Co(CO₃)(O₂) (space group P1, #1) by r2SCAN+U+rVV10 => in-plane mh* 2.6 m_0, DOS effective mass m*_DOS (holes) 7.0 m_0, effective density of states in the valence band at 300 K 4.7e+20 cm^-3, energy separation to the next valence band of the same spin 0.40 eV, energy distance to the opposite-spin VBM 0.26 eV